* C4H16Mn2N2O14P2 (P2_1/c, monoclinic): r2SCAN+U+rVV10 electrons per atom (filled shells, C 2p) 2.2, band centre from the valence band top (filled shells, C 2p) -6.62 eV, electrons per atom (filled shells, P 3p) 1.1, band centre from the valence band top (filled shells, P 3p) -6.16 eV, electrons per atom (filled shells, O 2p) 5.0, band centre from the valence band top (filled shells, O 2p) -4.40 eV
* LaRh2In2 intermetallic (P4/nmm, tetragonal): r²SCAN electrons per atom (filled shells, In 5s) 1.1, band centre from the Fermi level (filled shells, In 5s) -5.99 eV, electrons per atom (filled shells, In 5p) 1.9, band centre from the Fermi level (filled shells, In 5p) -2.66 eV
* K2PbO6H6 (R-3, rhombohedral): r²SCAN electrons per atom (filled shells, O 2p) 5.0, band centre from the valence band top (filled shells, O 2p) -1.88 eV, electrons per atom (filled shells, H 1s) 0.3, band centre from the valence band top (filled shells, H 1s) -4.66 eV
* HfTcPtAl (F-43m): r²SCAN electrons per atom (filled shells, Al 3p) 2.3, band centre from the valence band top (filled shells, Al 3p) -3.98 eV
* Sc4RuCu2Al intermetallic (R-3m, rhombohedral): r²SCAN electrons per atom (filled shells, Al 3p) 2.8, band centre from the Fermi level (filled shells, Al 3p) -2.17 eV
* Mg8In3 intermetallic (C2/m, monoclinic): r²SCAN electrons per atom (filled shells, In 5s) 1.7, band centre from the Fermi level (filled shells, In 5s) -5.61 eV, electrons per atom (filled shells, In 5p) 3.5, band centre from the Fermi level (filled shells, In 5p) -2.66 eV
* Pd7Cu4Ga (P-3m1): r²SCAN electrons per atom (filled shells, Pd 4d) 9.4, band centre from the Fermi level (filled shells, Pd 4d) -2.67 eV, electrons per atom (filled shells, Cu 3d) 9.8, band centre from the Fermi level (filled shells, Cu 3d) -2.20 eV, electrons per atom (filled shells, Ga 4s) 1.2, band centre from the Fermi level (filled shells, Ga 4s) -7.25 eV
* C16H14INS (P-1): r2SCAN+rVV10 electrons per atom (filled shells, S 3p) 3.7, band centre from the valence band top (filled shells, S 3p) -3.78 eV, electrons per atom (filled shells, I 5p) 5.7, band centre from the valence band top (filled shells, I 5p) -0.18 eV
* C4H6N4O4 (P-1, triclinic): r2SCAN+rVV10 electrons per atom (filled shells, C 2p) 1.8, band centre from the valence band top (filled shells, C 2p) -6.73 eV, electrons per atom (filled shells, H 1s) 0.4, band centre from the valence band top (filled shells, H 1s) -8.35 eV, electrons per atom (filled shells, O 2p) 4.5, band centre from the valence band top (filled shells, O 2p) -4.37 eV
* La2GeS5 (P2_1/c, monoclinic): r²SCAN electrons per atom (filled shells, S 3p) 4.7, band centre from the valence band top (filled shells, S 3p) -2.01 eV
* La3IrSn3 intermetallic (C2/m, monoclinic): r²SCAN electrons per atom (filled shells, Sn 5s) 1.4, band centre from the Fermi level (filled shells, Sn 5s) -7.43 eV, electrons per atom (filled shells, Sn 5p) 2.7, band centre from the Fermi level (filled shells, Sn 5p) -2.27 eV
* Sc4C2TeSe (P-6m2): r²SCAN electrons per atom (filled shells, Sc 3d) 1.7, band centre from the Fermi level (filled shells, Sc 3d) -2.89 eV, electrons per atom (filled shells, C 2p) 3.6, band centre from the Fermi level (filled shells, C 2p) -2.15 eV, electrons per atom (filled shells, Te 5s) 1.7, band centre from the Fermi level (filled shells, Te 5s) -11.82 eV